DFT results

Formula & Space group & Case & Theory & Maximum long-time d-shell magnetic moment in the paramagnetic phase [μ_B] & max. d-shell μ_inst [μ_B] & Ratio of the quasiparticle effective mass to the band mass \\
\hline
elemental iron & Fm-3m, cubic & +2.4% shear strain between [001] and [110] & PBEsol+DMFT & 0.594 & 1.906 & 1.862 \\
CuTa4W5 & P4/mmm, tetragonal & - & PBEsol+DMFT & 0.009 & 0.518 & 1.001 \\